Computed values

DFT (r2SCAN) gives the B-doped Σ7(111) twist grain boundary in fcc Cu (1 solute atom per 1.16 nm²) (remark: not checked against measurements) a surface segregation energy from an interstitial site in bulk Cu, solute at its most stable site on either fracture surface (negative if bound) of -0.34 eV.